| Compound | Symmetry | Case | Method | Remark | Result |
|---|---|---|---|---|---|
| MoCrGaC | P-3m1 | - | PET-OMat-S (machine-learned potential) | without LO-TO splitting | highest phonon wavenumber at q = 0 (without LO–TO splitting) 635 cm^-1 |
| Au4Ag2Cd3 | C2/m | - | r²SCAN | doubtful | electronic density of states near the Fermi level (within about 0.2 eV) 0.267 states/eV per atom |
| La2FeIn | P4/mmm | - | r²SCAN | doubtful: it relaxed to a cell whose proportions differ from the given one's by over 8% | electronic density of states near the Fermi level (within about 0.2 eV) 1.085 states/eV per atom; mean Fermi speed 2.641 10⁵ m/s; spin polarisation of the electronic states near the Fermi level -51.56 %; highest spin moment of any atom 2.851 Bohr magnetons |
| FeCo4In5 | P4/mmm | +0.8% uniaxial strain along [110] | SevenNet-l3i5 (machine-learned potential) | - | total energy per atom referenced to zero strain 0.226 meV/atom; longitudinal stress in uniaxial tension (+) or compression (−) 0.605 GPa |